Computed values

r2SCAN+U gives AsCa₂NiO₆ [P2₁/m] a first-neighbor distance r(As–O) of 1.80 Å, a first-neighbor distance r(Ni–O) of 1.89 Å and a first-neighbor distance r(Ca–O) of 2.31 Å.